compound	system	functional	remark	forward energy barrier [eV]	reverse barrier [eV]	ΔE = E_final − E_initial [eV]
O vacancy near the interface of SiO2 on Si0.75Ge0.25(001) strained to Si	2.0 Å into the amorphous SiO2 from interface 1, total charge 0, reaction: Si-Si + H2O → Si-OH + H-Si	r2SCAN+rVV10	one path at one site in one model; not checked against measurements	1.09	2.17	-1.08